mTASK predicts that the (110) facet of tetragonal intermetallic Mg$_{4}$AgIn$_{5}$ (space group P4/mmm, No. 123) (9.1 Å thin film) has an electron work function of 3.57 eV.